Crystal & Space group & System & Theory & Remark & Result & experiment \\
\hline
BiGaHf₂Ni₂ & Fdd2 & - & DFT (PBEsol) & - & computed widest gap near the Fermi level 0.369 eV; computed gap between filled and empty levels 0.369 eV & - \\
Ag₂Cl₆NaSc & R3 & - & CAM-B3LYP & - & computed widest gap near the Fermi level 7.646 eV; computed gap between filled and empty levels 7.646 eV & - \\
Mg₄PbSe₅ & Imm2 & - & HSE06 hybrid DFT & - & computed widest gap near the Fermi level 2.201 eV; computed gap between filled and empty levels 2.201 eV & - \\
Br₅Cs₂ITh & I4mm & neutral Br vacancy (V_Br) (3-fold site), periodic cell with 36 atoms & DD-RSH-CAM & - & computed widest gap near the Fermi level 3.754 eV; computed gap between filled and empty levels 2.605 eV; net spin moment of the cell 1 μB; largest spin moment on one atom 0.278 μB & - \\
KH3Cu2Se2O10 & C2/m & - & r2SCAN+D3(BJ) & - & computed widest gap near the Fermi level 1.339 eV; computed gap between filled and empty levels 1.075 eV & - \\
zinc silicate phase II & - & - & r2SCAN+rVV10 & - & computed widest gap near the Fermi level 3.387 eV; computed gap between filled and empty levels 3.387 eV & Zn2SiO4 (willemite, R-3): band gap 5.4 eV \\
ordered AlP₀.₅Sb₀.₅ & R3m & - & DFT (PBEsol) & - & computed widest gap near the Fermi level 0.318 eV; computed gap between filled and empty levels 0.318 eV & - \\
β-nickel(II) oxalate & - & neutral O vacancy (V_O) (2-fold site), periodic cell with 28 atoms & r2SCAN meta-GGA & not the ground state & computed widest gap near the Fermi level 1.571 eV; computed gap between filled and empty levels 1.571 eV & - \\
Cd₂MgSeTe₂ & Cm & - & DFT-LDA & - & computed widest gap near the Fermi level 0.889 eV; computed gap between filled and empty levels 0.889 eV & - \\
ordered In₀.₃₇₅Ga₀.₁₂₅Al₀.₅P & Pm & neutral P vacancy (V_P) (site 2 of 8), periodic cell with 32 atoms & DD-RSH-CAM & - & computed widest gap near the Fermi level 0.373 eV; computed gap between filled and empty levels 0.000 eV & - \\
Ge₂SSn₄Te₅ & P3m1 & - & r2SCAN meta-GGA & - & computed widest gap near the Fermi level 0.359 eV; computed gap between filled and empty levels 0.359 eV & - \\
In₂S₅Sn & P1 & Se-for-S substitution (Se_S) (site 2 of 5), substituted fraction x = 1/20 & r2SCAN meta-GGA & - & computed widest gap near the Fermi level 1.809 eV; computed gap between filled and empty levels 1.809 eV & - \\